First-principles data

Q: What does RPBE on r²SCAN geometries give for the recoil ejection of Cl from the surface of HCl/Ge(100) at a coverage of 0.8 HCl per nm² (starting from the clean p(2×2) buckled-dimer surface) (kick along the outward normal to the Cl atom, which has 1 Cl-Ge bond to the surface and is outermost, 1.28 nm² cell at 0 K) (remark: the same calculation in r2SCAN missed its lab check on differences between elements' cohesive energies)?
A: The frozen-atom removal energy (to take neutral Cl far away with every atom frozen) is 3.43 eV.

Q: What does HSE06 on r²SCAN geometries give for a Ga atom (bonded to 5 O; 3.66 Å from the defect) at interstitial H (charge +1; as a hydroxyl; nearest metals Ga at 2.4 Å, Ga at 2.4 Å, Ga at 2.8 Å, Zn at 3.0 Å and Ga at 3.1 Å) in amorphous oxide with a metal composition of In:Ga:Zn = 1:4:1 (remark: such values missed their lab check; a learned potential made the glass)?
A: The quadrupole coupling C_Q of ⁷¹Ga is 19.8 MHz.

Task: estimate the r2SCAN result for an O atom (bonded to 2 In and 1 Ga; 3.77 Å from the defect) at interstitial H (charge -1; as H on metal; nearest metals In at 1.8 Å, Ga at 2.5 Å, Ga at 2.8 Å, Ga at 2.9 Å and Ga at 3.0 Å) in amorphous In-Ga oxide (In:Ga = 2:1) (remark: such values missed their lab check; a learned potential made the glass; usually not the lowest form at this charge; includes a lasting rearrangement of the glass).
Answer: quadrupole coupling C_Q of ¹⁷O 3.94 MHz and field-gradient asymmetry η 0.21

Task: estimate the harmonic transition-state theory on RPBE//rev-vdW-DF2 result for the reaction Al(EtCp)(CH3)* → Al(EtCp)* + CH3* on Al/Ru-terminated RuAl(110) (remark: an adsorbate's ring lies on the surface, and has nearly left its metal).
Answer: log10 of the forward rate constant in s⁻¹ (200 °C) 4.1, log10 of the forward rate constant in s⁻¹ (300 °C) 5.5 and log10 of the forward rate constant in s⁻¹ (400 °C) 6.4

Q: What does r²SCAN ΔSCF on r²SCAN+rVV10 geometries give for a surface Mo atom (bonded to 10 Mo, and to Cl and Si of the adsorbate; 0.1 Å above the adsorbate-free surface's top heavy atom; one of 3 alike) beside reacted SiMeCl3 (split into CH3Si (on Mo) and 3 × Cl (on Mo)) on clean Mo(110) (coverage 0.89 per nm²) (remark: its lab check passed, but had no case like this; other products may be lower)?
A: The core-level Mo 3d5/2 binding energy (from the Fermi level, calibrated to one measured line) is 227.87 eV, the core-level Mo 3d5/2 binding-energy shift (relative to the substrate's own line) is -0.03 eV, the initial-state part of the Mo 3d5/2 shift (relative to the substrate's own line) is 0.07 eV and the final-state (screening) part of the Mo 3d5/2 shift (relative to the substrate's own line) is -0.10 eV.

Task: estimate the transition-state theory with Eckart tunneling on CCSD(T)//ωB97X-D3(BJ) result for the gas-phase protolysis AlCl3 + CH3C(O)OH → Al(CH3C(O)O)Cl2 + HCl (remark: the same calculation in ωB97M-V missed its lab check on rates; overstated, as the saddle lies below the reactants).
Answer: log10 of the rate constant in cm³ molecule⁻¹ s⁻¹ (100 °C, high-pressure limit) -10.1, log10 of the rate constant in cm³ molecule⁻¹ s⁻¹ (200 °C, high-pressure limit) -10.9, log10 of the rate constant in cm³ molecule⁻¹ s⁻¹ (300 °C, high-pressure limit) -11.4 and log10 of the rate constant in cm³ molecule⁻¹ s⁻¹ (400 °C, high-pressure limit) -11.7

Task: estimate the r²SCAN+rVV10 with HSE06 band edges + a hydrogenic model with r²SCAN's band mass result for P on Se's site in rock-salt PbSe [Fm-3m] (remark: spin-orbit coupling matters here, and is left out; this method missed its lab check).
Answer: transition level above valence band (0/-1) 0.00 eV and transition level below conduction band (0/-1) 0.72 eV

Q: What does r²SCAN-D4//ωB97X-D3(BJ) give for the gas-phase dissociative electron attachment e⁻ + Ti(OMe)4(NHMe2) → Ti(OMe)4⁻ + HNMe2 (remark: not checked against measurements)?
A: The thermochemical threshold energy at 0 K is 0.56 eV.

Q: What does HSE06 give for the Cr_{Al} defect in AlN (aluminum nitride) (charge +2, spin 1/2, about Cs symmetry, nucleus: Al with 4 N at 1.86 to 1.99 Å, 3.11 Å from the atom with the most spin, mean of 4 alike)?
A: The quadrupole coupling eQVzz/h of ²⁷Al is 9.67 MHz, the field-gradient asymmetry η is 0.22, the net spin on the atom (in its Voronoi cell) is 0.005 electrons, the net s spin on the atom (in its PAW sphere) is 0.001 electrons and the net p spin on the atom (in its PAW sphere) is 0.003 electrons.

Q: What does ωB97M-V//r²SCAN+rVV10 give for the reaction Zr(py)2* + 4 F* → Zr vacancy + ZrF4(py)2(g) (py = pyridine) at a top Zr atom (originally bonded to 6 F; already out on the surface, 6.4 Å from its lattice site) on fluorine-terminated m-ZrO2(-111) with a F surface density of 18.0 nm⁻² (in a rebuilt form of the surface, 1.33 nm² cell) (remark: not checked against measurements; crowded by its periodic images; includes a rearrangement of the surface; the surface has many rebuilt forms, and lower ones may exist; the surface is metastable, as it has a lower form)?
A: The desorption energy of the etch product is 4.02 eV.

Q: What does rev-vdW-DF2//r²SCAN+rVV10 give for the reaction O-Ta(NMe2)4* + H2O2 → O-Ta(NMe2)3(OOH)* + HNMe2 (co-reactant's ligand exchange; following O-H* + Ta(NMe2)5 → O-Ta(NMe2)4* + HNMe2; the grafted Ta is bonded to one O of the surface) on α-cristobalite SiO2(101) surface with 4.9 single silanol groups/nm² (1.63 nm² cell) (remark: not checked against measurements)?
A: The adsorption energy before reaction (negative if bound) is -0.73 eV, the reaction energy (from the separated reactants to the separated products) is -0.45 eV, the reaction energy (from the separated reactants to the separated products, at the best site found) is -0.84 eV, the reaction energy (from the separated reactants to the adsorbed products, before desorption) is -1.65 eV and the desorption energy of the gaseous product is 1.20 eV.

Q: What does r²SCAN+rVV10 give for the reaction Ga* + 3 F* + 2 NH3(g) → Ga vacancy + GaF(NH2)2(g) + 2 HF(g) at a top Ga atom (originally bonded to 3 F and 2 O) on F-terminated β-Ga2O3(010) (11.6 F/nm²) (1.37 nm² cell) (remark: this method missed its lab check on which materials etch; the surface is metastable, as it has a lower form)?
A: The overall reaction energy per atom removed is 5.72 eV.